Formula  Space group  Theory  Remark  Result
cubic SrYIr4  F-43m, No. 216  HSE06  -  polycrystalline Poisson's ratio ν (Hill average) 0.344; polycrystalline longitudinal sound velocity 4.395 km s⁻¹; aggregate shear-wave velocity VS 2.142 km s⁻¹; Debye temperature (elastic) 272.3 K
orthorhombic LiTiZnGa  Pmmm, No. 47  PBEsol  -  polycrystalline Poisson's ratio ν (Hill average) 0.264; polycrystalline longitudinal sound velocity 5.304 km s⁻¹; aggregate shear-wave velocity VS 3.002 km s⁻¹; Debye temperature (elastic) 405.4 K
cubic LiTiCu4  F-43m, No. 216  HSE06  -  polycrystalline Poisson's ratio ν (Hill average) 0.291; polycrystalline longitudinal sound velocity 5.211 km s⁻¹; aggregate shear-wave velocity VS 2.831 km s⁻¹; Debye temperature (elastic) 395.6 K
Sr2ZrPdO6  Fm-3m  HSE06  -  polycrystalline Poisson's ratio ν (Hill average) 0.264; polycrystalline longitudinal sound velocity 7.169 km s⁻¹; aggregate shear-wave velocity VS 4.062 km s⁻¹; Debye temperature (elastic) 574.0 K
cubic BaSrMgMoO6  F-43m, No. 216  HSE06  -  polycrystalline Poisson's ratio ν (Hill average) 0.246; polycrystalline longitudinal sound velocity 6.582 km s⁻¹; aggregate shear-wave velocity VS 3.818 km s⁻¹; Debye temperature (elastic) 540.3 K
cubic RhIr7  Fm-3m, No. 225  HSE06  -  polycrystalline Poisson's ratio ν (Hill average) 0.236; polycrystalline longitudinal sound velocity 5.755 km s⁻¹; aggregate shear-wave velocity VS 3.384 km s⁻¹; Debye temperature (elastic) 464.2 K
orthorhombic ordered Mg0.5Zn0.5Pd  Cmmm, No. 65  PBEsol  -  polycrystalline Poisson's ratio ν (Hill average) 0.356; polycrystalline longitudinal sound velocity 4.690 km s⁻¹; aggregate shear-wave velocity VS 2.218 km s⁻¹; Debye temperature (elastic) 305.1 K
monoclinic FeCoSn3Si  C2, No. 5  PBEsol  -  polycrystalline Poisson's ratio ν (Hill average) 0.266; polycrystalline longitudinal sound velocity 4.970 km s⁻¹; aggregate shear-wave velocity VS 2.806 km s⁻¹; Debye temperature (elastic) 365.8 K
orthorhombic LuHfZr2  Cmmm, No. 65  PBEsol  -  polycrystalline Poisson's ratio ν (Hill average) 0.299; polycrystalline longitudinal sound velocity 3.774 km s⁻¹; aggregate shear-wave velocity VS 2.022 km s⁻¹; Debye temperature (elastic) 236.6 K
cubic Ta3Ag  Pm-3n, No. 223  r²SCAN  -  polycrystalline Poisson's ratio ν (Hill average) 0.367; polycrystalline longitudinal sound velocity 4.224 km s⁻¹; aggregate shear-wave velocity VS 1.934 km s⁻¹; Debye temperature (elastic) 248.7 K
Ca2CdH6  Fm-3m  PBEsol  -  polycrystalline Poisson's ratio ν (Hill average) 0.221; polycrystalline longitudinal sound velocity 5.239 km s⁻¹; aggregate shear-wave velocity VS 3.135 km s⁻¹; Debye temperature (elastic) 468.4 K
orthorhombic TiRuPtCu  Pmmm, No. 47  PBEsol  -  polycrystalline Poisson's ratio ν (Hill average) 0.316; polycrystalline longitudinal sound velocity 5.432 km s⁻¹; aggregate shear-wave velocity VS 2.816 km s⁻¹; Debye temperature (elastic) 393.5 K
cubic CuIn2  Fm-3m, No. 225  PET-OMAD-S (machine-learned potential)  -  polycrystalline Poisson's ratio ν (Hill average) 0.325; polycrystalline longitudinal sound velocity 3.571 km s⁻¹; aggregate shear-wave velocity VS 1.817 km s⁻¹; Debye temperature (elastic) 222.1 K
cubic Ba2CaSeO6  Fm-3m, No. 225  PBEsol  -  polycrystalline Poisson's ratio ν (Hill average) 0.255; polycrystalline longitudinal sound velocity 6.047 km s⁻¹; aggregate shear-wave velocity VS 3.468 km s⁻¹; Debye temperature (elastic) 480.3 K
cubic LiZrRhPb  F-43m, No. 216  BLYP  -  polycrystalline Poisson's ratio ν (Hill average) 0.325; polycrystalline longitudinal sound velocity 4.073 km s⁻¹; aggregate shear-wave velocity VS 2.073 km s⁻¹; Debye temperature (elastic) 261.2 K
monoclinic Ir2CoNi  C2/m, No. 12  PBEsol  -  polycrystalline Poisson's ratio ν (Hill average) 0.262; polycrystalline longitudinal sound velocity 5.581 km s⁻¹; aggregate shear-wave velocity VS 3.171 km s⁻¹; Debye temperature (elastic) 452.6 K
pyrite-type RuS2  Pa-3  r²SCAN  -  polycrystalline Poisson's ratio ν (Hill average) 0.209; polycrystalline longitudinal sound velocity 7.633 km s⁻¹; aggregate shear-wave velocity VS 4.629 km s⁻¹; Debye temperature (elastic) 619.3 K
cubic Ca2AuSb  Fm-3m, No. 225  PBEsol  -  polycrystalline Poisson's ratio ν (Hill average) 0.252; polycrystalline longitudinal sound velocity 3.743 km s⁻¹; aggregate shear-wave velocity VS 2.156 km s⁻¹; Debye temperature (elastic) 242.7 K
cubic W2Rh  Fd-3m, No. 227  r²SCAN  -  polycrystalline Poisson's ratio ν (Hill average) 0.344; polycrystalline longitudinal sound velocity 4.880 km s⁻¹; aggregate shear-wave velocity VS 2.380 km s⁻¹; Debye temperature (elastic) 314.9 K
cubic ZrNbAl4  F-43m, No. 216  PBEsol  -  polycrystalline Poisson's ratio ν (Hill average) 0.206; polycrystalline longitudinal sound velocity 7.311 km s⁻¹; aggregate shear-wave velocity VS 4.448 km s⁻¹; Debye temperature (elastic) 575.5 K
cubic Ba2ScHfO6  Fm-3m, No. 225  LDA  -  polycrystalline Poisson's ratio ν (Hill average) 0.271; polycrystalline longitudinal sound velocity 6.146 km s⁻¹; aggregate shear-wave velocity VS 3.445 km s⁻¹; Debye temperature (elastic) 474.4 K
Mo2RhCu  Pmmm  PBEsol  -  polycrystalline Poisson's ratio ν (Hill average) 0.315; polycrystalline longitudinal sound velocity 6.161 km s⁻¹; aggregate shear-wave velocity VS 3.199 km s⁻¹; Debye temperature (elastic) 444.4 K
monoclinic Au2ZnIn2Se4S  Cm, No. 8  r²SCAN  -  polycrystalline Poisson's ratio ν (Hill average) 0.365; polycrystalline longitudinal sound velocity 3.074 km s⁻¹; aggregate shear-wave velocity VS 1.417 km s⁻¹; Debye temperature (elastic) 160.5 K
AgCuGa2  Pmm2  PBEsol  -  polycrystalline Poisson's ratio ν (Hill average) 0.412; polycrystalline longitudinal sound velocity 3.816 km s⁻¹; aggregate shear-wave velocity VS 1.479 km s⁻¹; Debye temperature (elastic) 202.2 K
Cr2Pt  Fd-3m  optPBE-vdW  -  polycrystalline Poisson's ratio ν (Hill average) 0.360; polycrystalline longitudinal sound velocity 5.198 km s⁻¹; aggregate shear-wave velocity VS 2.429 km s⁻¹; Debye temperature (elastic) 347.0 K
tetragonal BeCu2I4  I-42m, No. 121  PBEsol  doubtful: two programs disagree under PBEsol  polycrystalline Poisson's ratio ν (Hill average) 0.274
cubic CaSiF6  Fm-3m, No. 225  vdW-DF-cx  -  polycrystalline Poisson's ratio ν (Hill average) 0.323; polycrystalline longitudinal sound velocity 6.375 km s⁻¹; aggregate shear-wave velocity VS 3.258 km s⁻¹; Debye temperature (elastic) 434.9 K
cubic CsO4Br  F-43m, No. 216  LDA  -  polycrystalline Poisson's ratio ν (Hill average) 0.302; polycrystalline longitudinal sound velocity 3.273 km s⁻¹; aggregate shear-wave velocity VS 1.744 km s⁻¹; Debye temperature (elastic) 216.5 K
Ca3PCl3 perovskite  -  r²SCAN  -  polycrystalline Poisson's ratio ν (Hill average) 0.222; polycrystalline longitudinal sound velocity 5.997 km s⁻¹; aggregate shear-wave velocity VS 3.587 km s⁻¹; Debye temperature (elastic) 397.5 K
Ca4Ru  Pm-3m  PBEsol  -  polycrystalline Poisson's ratio ν (Hill average) 0.281; polycrystalline longitudinal sound velocity 4.322 km s⁻¹; aggregate shear-wave velocity VS 2.385 km s⁻¹; Debye temperature (elastic) 246.3 K
rock salt BaTe  -  PBEsol  -  polycrystalline Poisson's ratio ν (Hill average) 0.266; polycrystalline longitudinal sound velocity 3.260 km s⁻¹; aggregate shear-wave velocity VS 1.840 km s⁻¹; Debye temperature (elastic) 175.5 K
cubic NaCaCdSb  F-43m, No. 216  PBEsol  -  polycrystalline Poisson's ratio ν (Hill average) 0.233; polycrystalline longitudinal sound velocity 3.673 km s⁻¹; aggregate shear-wave velocity VS 2.168 km s⁻¹; Debye temperature (elastic) 240.4 K